We ran PBEsol on KRbWCl6 [F-43m] (remark: doubtful: the cell and its end members may not have kept one structure) and found that its energy of mixing from Rb2WCl6 and K2WCl6 in the Fm-3m structure is 0.764 meV/atom.